Calculated properties

Task: estimate the r²SCAN+rVV10 result for Ca4MnTe5 [I-4] (remark: the magnetic order is undecided).
Answer: maximum magnetic moment on an individual atom 4.42 Bohr magnetons, spontaneous magnetization 0.14 T and lowest energy among non-FM spin configurations, referenced to FM 0.0 meV per magnetic atom